First-principles data

hexagonal Rh3InBi2 in #191
functional: r²SCAN+rVV10
magnetization M: 0.00 μB/atom

trigonal Cu3In2 in #164
functional: r2SCAN
magnetization M: 0.00 μB/atom

orthorhombic Ti3AlSi5 in #63
functional: r2SCAN
magnetization M: 0.00 μB/atom

hexagonal PrPtSb in #186
functional: r2SCAN
remark: 4f moments left out
magnetization M: 0.00 μB/atom

rhombohedral Ni3CoO4 in #166
functional: r²SCAN+U
magnetization M: 0.12 μB/atom

AlV3O9 in C2/c
functional: r2SCAN
magnetization M: 0.00 μB/atom

RbZn2VMoO8 in C2/c
functional: r2SCAN
magnetization M: 0.00 μB/atom

orthorhombic Rb2TiO3 in #63
functional: r2SCAN
magnetization M: 0.00 μB/atom

monoclinic La7Bi3O6S9 in #8
functional: rev-vdW-DF2
magnetization M: 0.00 μB/atom

rhombohedral CsCdAl3Sn2Ge6Te4 in #166
functional: r²SCAN+rVV10
magnetization M: 0.00 μB/atom

Cu2Al in P6122
functional: r2SCAN
magnetization M: 0.00 μB/atom

rhombohedral Er3O3SeCl in #166
functional: r²SCAN+rVV10
remark: 4f moments left out
magnetization M: 0.00 μB/atom

tetragonal Ta4WC4 in #87
functional: r2SCAN
magnetization M: 0.00 μB/atom

trigonal KGd3S4F2 in #164
functional: r²SCAN+rVV10
remark: the magnetic order is undecided
magnetization M: 2.10 μB/atom

triclinic YSc15SnSi15O56 in #1
functional: r2SCAN
magnetization M: 0.00 μB/atom

NaLaTi2O6 in Cmmm
functional: r2SCAN
magnetization M: 0.00 μB/atom

cubic PbZn31S32 in #215
functional: r2SCAN
magnetization M: 0.00 μB/atom

cubic CoNi3Ga4 in #229
functional: r2SCAN
magnetization M: 0.22 μB/atom

monoclinic Sc3Ga4Al7 in #12
functional: r2SCAN
magnetization M: 0.00 μB/atom

tetragonal K2Mg2BiSb in #99
functional: r2SCAN
magnetization M: 0.00 μB/atom

trigonal Li2MgO2 in #164
functional: r2SCAN
magnetization M: 0.00 μB/atom

Li6Ta7N14 in R-3
functional: r2SCAN
magnetization M: 0.00 μB/atom

monoclinic LiAgZnGeO4 in #7
functional: HSE06
magnetization M: 0.00 μB/atom

AuGe7V16O48 in P1
functional: r²SCAN+U
remark: the magnetic order is undecided
magnetization M: 0.01 μB/atom

monoclinic Mg4MnTaN6 in #12
functional: r2SCAN
magnetization M: 0.17 μB/atom

triclinic Ag16CdIn15Se16S15I in #1
functional: HSEsol
magnetization M: 0.00 μB/atom

trigonal Sr8Zn15SiP16 in #156
functional: LAK
magnetization M: 0.00 μB/atom

hexagonal MnNi6Ge6 in #191
functional: r2SCAN
magnetization M: 0.00 μB/atom

CsCl-type NaH
functional: r²SCAN+rVV10
magnetization M: 0.00 μB/atom

tetragonal TaMn2Al5 in #139
functional: r2SCAN
magnetization M: 0.63 μB/atom

orthorhombic Mn3B in #63
functional: r2SCAN
magnetization M: 0.00 μB/atom

cubic Ca3SnS4 in #221
functional: r2SCAN
magnetization M: 0.00 μB/atom